{"compound": "Na2MgSnSe4", "space_group": "Pmn21, no. 31", "method": "r²SCAN+rVV10", "magnetization M [μ_B/atom]": 0.0}
{"compound": "MnFePt2Sb2", "space_group": "P-4m2", "method": "r²SCAN", "largest atomic magnetic moment [μB]": 4.26, "μ_0M_s [T]": 0.85, "abs((N_↑ − N_↓)/(N_↑ + N_↓)) at EF [%]": 31, "FM stabilisation energy against the most favourable competing order [meV per magnetic atom]": 17}
{"compound": "CsMnBr3", "space_group": "P63/mmc", "method": "r²SCAN+U+rVV10", "E_f [eV atom⁻¹]": -1.6}
{"compound": "RbMo2F7", "space_group": "Fm-3m, no. 225", "system": "element: Mo", "method": "r²SCAN+U+V (U and V by linear response)", "fundamental gap from Hubbard-corrected r2SCAN (r2SCAN+U+V) [eV]": 2.42}
{"compound": "HfP2S6", "space_group": "Fdd2, no. 43", "method": "r²SCAN+rVV10", "E_f [eV atom⁻¹]": -0.8}
{"compound": "Mg2HfSe4", "space_group": "Fd-3m, no. 227", "method": "r²SCAN+rVV10", "ρ [g/cc]": 5.25, "energy relative to competing phases [meV atom⁻¹]": 154, "cohesive energy (E_coh) [eV atom⁻¹]": 4.37}
{"compound": "TiRhAs", "space_group": "Pnma, no. 62", "method": "r²SCAN", "E_f [eV atom⁻¹]": -1.0}
{"compound": "RbAgBr2", "space_group": "Cmcm", "method": "r²SCAN+rVV10", "shear modulus G [GPa]": 9, "elastic modulus [GPa]": 24}